crystal & space group & system & functional & PM-phase electronic gap within DMFT [eV] & maximum single-axis long-lived local moment of the paramagnetic phase from DMFT [μB] & largest DMFT instantaneous local moment m$_{inst}$ along the spin quantisation axis [μB] \\
\hline
Mg3MnO4 & R-3m & double counting: following, kelvin: 600 & PBEsol+DMFT at 600 K, paramagnetic & 4.8 & 4.8 & 4.86 \\
BaCr$_{2}$O$_{4}$ & P2$_{1}$/m & double counting: following, kelvin: 600 & PBEsol+DMFT at 600 K, paramagnetic & 2.9 & 2.9 & 3.06 \\